Computed values

* gaseous Sn(NMe2), name: (dimethylamido)tin: B2GP-PLYP-D3(BJ)//ωB97X-D3(BJ) (remark: not checked against measurements) IE_v 6.27 eV, IE_ad 6.24 eV, EA_vert 0.40 eV, adiabatic electron affinity 0.58 eV, negative-ion vertical detachment energy 0.78 eV
* gaseous AlH2(iPr), name: dihydrido(isopropyl)aluminium: ωB97M-V//ωB97X-D3(BJ) IE_v 9.37 eV, IE_ad 8.38 eV
* gaseous CH2Ph, name: benzyl radical: B2GP-PLYP-D3(BJ)//ωB97X-D3(BJ) (remark: not checked against measurements; spin-contaminated) IE_v 7.01 eV, EA_vert 0.88 eV, negative-ion vertical detachment energy 1.02 eV
* gaseous OBr2, name: oxygen dibromide: ωB97M-V//ωB97X-D3(BJ) (remark: not checked against measurements) IE_v 10.20 eV, EA_vert 1.43 eV, adiabatic electron affinity 2.46 eV
* gaseous Ir(acac)(C2H4), name: (acetylacetonato)(ethylene)iridium: ωB97M-V//ωB97X-D3(BJ) (remark: not checked against measurements) IE_v 6.89 eV, IE_ad 6.79 eV, EA_vert 0.34 eV, adiabatic electron affinity 1.24 eV, negative-ion vertical detachment energy 1.77 eV
* gaseous AsCl2(NEt2), name: dichloro(diethylamino)arsine: ωB97M-V//ωB97X-D3(BJ) (remark: not checked against measurements) IE_v 8.87 eV, adiabatic electron affinity 1.35 eV, negative-ion vertical detachment energy 3.15 eV
* gaseous Ta(NtBu)(OH)3, name: (tert-butylimido)trihydroxotantalum: r2SCAN-D4//ωB97X-D3(BJ) (remark: not checked against measurements) IE_v 8.70 eV, IE_ad 7.85 eV
* gaseous TiH2F2, name: difluorodihydridotitanium: B2GP-PLYP-D3(BJ)//ωB97X-D3(BJ) (remark: not checked against measurements) IE_v 11.97 eV, adiabatic ionization potential with rearrangement of the cation 8.03 eV, EA_vert 1.23 eV, adiabatic electron affinity 1.70 eV, negative-ion vertical detachment energy 2.04 eV
* gaseous SiF3(SMe), name: trifluoro(methanethiolato)silane: ωB97M-V//ωB97X-D3(BJ) (remark: not checked against measurements) IE_v 10.23 eV, IE_ad 9.77 eV, adiabatic electron affinity (anion is a weakly bound complex of fragments) 0.68 eV
* gaseous SiClI2, name: chlorodiiodosilyl radical: CCSD(T)//ωB97X-D3(BJ) (remark: not checked against measurements) IE_v 8.22 eV, EA_vert 2.22 eV, adiabatic electron affinity 3.17 eV, negative-ion vertical detachment energy 3.69 eV
* gaseous In(NEtMe)3, name: tris(ethylmethylamido)indium: PBE0-D3(BJ)//ωB97X-D3(BJ) (remark: not checked against measurements) IE_v 6.88 eV, IE_ad 6.59 eV, adiabatic electron affinity 0.88 eV, negative-ion vertical detachment energy 1.60 eV
* gaseous Ga(NMe2)3, name: tris(dimethylamido)gallium: B2GP-PLYP-D3(BJ)//ωB97X-D3(BJ) IE_v 7.68 eV
* gaseous WHF, name: fluorohydridotungsten: r2SCAN-D4//ωB97X-D3(BJ) (remark: not checked against measurements) IE_v 8.55 eV, IE_ad 8.33 eV, EA_vert 0.92 eV
* gaseous GaHCl2, name: dichlorohydridogallium: CCSD(T)//ωB97X-D3(BJ) IE_v 11.73 eV
* gaseous TaO(OH), name: hydroxooxotantalum: r2SCAN-D4//ωB97X-D3(BJ) (remark: not checked against measurements) IE_v 7.58 eV, IE_ad 7.46 eV, EA_vert 0.95 eV, adiabatic electron affinity 1.14 eV, negative-ion vertical detachment energy 1.38 eV
* gaseous Rh(CO), name: carbonylrhodium: r2SCAN-D4//ωB97X-D3(BJ) (remark: not checked against measurements) IE_v 7.95 eV, IE_ad 7.94 eV, EA_vert 1.17 eV, adiabatic electron affinity 1.41 eV, negative-ion vertical detachment energy 1.52 eV
* gaseous MoO2(NMe2), name: (dimethylamido)dioxomolybdenum: B2GP-PLYP-D3(BJ)//ωB97X-D3(BJ) (remark: not checked against measurements) IE_v 7.96 eV, IE_ad 7.66 eV, EA_vert 1.22 eV, adiabatic electron affinity 1.43 eV, negative-ion vertical detachment energy 1.42 eV
* gaseous Ge(OMe)3, name: trimethoxogermanium: r2SCAN-D4//ωB97X-D3(BJ) (remark: not checked against measurements) IE_v 8.03 eV, IE_ad 7.19 eV, EA_vert 1.42 eV, adiabatic electron affinity 2.40 eV, negative-ion vertical detachment energy 3.04 eV
* gaseous TaCl4(NEt2), name: tetrachloro(diethylamido)tantalum: ωB97M-V//ωB97X-D3(BJ) (remark: not checked against measurements) IE_v 9.60 eV, EA_vert 1.81 eV, adiabatic electron affinity 2.12 eV, negative-ion vertical detachment energy 2.52 eV
* gaseous InCl(AsH3), name: (arsine)chloroindium: r2SCAN-D4//ωB97X-D3(BJ) (remark: not checked against measurements) IE_v 8.71 eV, IE_ad 8.21 eV, EA_vert 0.44 eV, adiabatic electron affinity 0.56 eV, negative-ion vertical detachment energy 0.66 eV
* gaseous GaH2Et, name: ethyldihydridogallium: ωB97M-V//ωB97X-D3(BJ) IE_v 9.78 eV
* gaseous YCl3(NH3), name: amminetrichloroyttrium: r2SCAN-D4//ωB97X-D3(BJ) (remark: not checked against measurements) IE_v 10.08 eV, IE_ad 9.81 eV, EA_vert 0.42 eV, adiabatic electron affinity 0.65 eV, negative-ion vertical detachment energy 1.29 eV
* gaseous AsMe, name: methylarsenic: PBE0-D3(BJ)//ωB97X-D3(BJ) (remark: not checked against measurements) IE_v 8.71 eV, EA_vert 0.61 eV, adiabatic electron affinity 0.67 eV, negative-ion vertical detachment energy 0.67 eV
* gaseous Zn(EtCp), name: (ethylcyclopentadienyl)zinc: ωB97M-V//ωB97X-D3(BJ) (remark: not checked against measurements) IE_v 7.64 eV, IE_ad 7.29 eV, EA_vert 1.20 eV, adiabatic electron affinity (anion is a weakly bound complex of fragments) 1.82 eV, anion vertical detachment energy (anion consists of loosely bound fragments) 2.78 eV
* gaseous Ir(hfac), name: (hexafluoroacetylacetonato)iridium: r2SCAN-D4//ωB97X-D3(BJ) (remark: not checked against measurements) IE_v 8.00 eV, IE_ad 7.96 eV, adiabatic electron affinity 1.87 eV, negative-ion vertical detachment energy 2.11 eV
* gaseous GeF4(NHMe2), name: (dimethylamine)tetrafluorogermanium: B2GP-PLYP-D3(BJ)//ωB97X-D3(BJ) (remark: not checked against measurements) IE_v 11.96 eV, adiabatic ionisation potential (AIP) for forming the cation as weakly bound fragments 8.89 eV, adiabatic electron affinity (anion is a weakly bound complex of fragments) 0.71 eV, anion vertical detachment energy (anion consists of loosely bound fragments) 3.99 eV
* gaseous SnH3(NEt2), name: (diethylamido)trihydridotin: r2SCAN-D4//ωB97X-D3(BJ) (remark: not checked against measurements) IE_v 7.61 eV, IE_ad 7.06 eV
* gaseous MoOS, name: oxosulfidomolybdenum: PBE0-D3(BJ)//ωB97X-D3(BJ) (remark: not checked against measurements) IE_v 8.54 eV, IE_ad 8.38 eV, EA_vert 2.09 eV, adiabatic electron affinity 2.37 eV, negative-ion vertical detachment energy 2.62 eV
* gaseous VCl3(SMe), name: trichloro(methanethiolato)vanadium: ωB97M-V//ωB97X-D3(BJ) (remark: not checked against measurements) IE_v 9.13 eV, IE_ad 8.94 eV, EA_vert 3.16 eV, negative-ion vertical detachment energy 4.08 eV
* gaseous SiCl2(NH2)2, name: diaminodichlorosilane: CCSD(T)//ωB97X-D3(BJ) (remark: not checked against measurements) IE_v 10.51 eV, IE_ad 9.53 eV
* gaseous SiH(OH), name: hydrido(hydroxo)silicon: CCSD(T)//ωB97X-D3(BJ) (remark: not checked against measurements) IE_v 9.13 eV, IE_ad 8.77 eV, EA_vert 0.17 eV, adiabatic electron affinity 0.31 eV, negative-ion vertical detachment energy 0.38 eV
* gaseous TaBr5, name: tantalum pentabromide: r2SCAN-D4//ωB97X-D3(BJ) (remark: not checked against measurements) IE_v 9.49 eV, adiabatic ionization potential with rearrangement of the cation 9.13 eV, EA_vert 2.34 eV, adiabatic electron affinity 2.56 eV, negative-ion vertical detachment energy 2.68 eV